Calculated properties

Compound & Symmetry & System & Functional & ΔE$_f$ [eV] \\
\hline
tetragonal ordered Hf$_{0.5}$Zr$_{0.5}$Se$_2$ & No. 119 & neutral hafnium on the zirconium site, 30-atom supercell, referenced to the pure elements & PET-OMat-S (machine-learned potential) & 0.1 \\